Within r2SCAN+rVV10, monoclinic W₂ZrS₅Se [Cm] is found to have a lowest q = 0 optical phonon frequency ν_opt (minus sign if imaginary) of 58.51 cm^-1.